We ran ωB97M-V//r2SCAN+rVV10 on the reaction Fe* + F* + SiCl4(g) → FeCl* + SiFCl3(g) at a top Fe atom (originally bonded to 5 F) on FeF3(01-12) at its fivefold site (1.33 nm² cell) (remark: not checked against measurements; a state may be metastable) and found that its reaction energy of the ligand's uptake is -0.61 eV.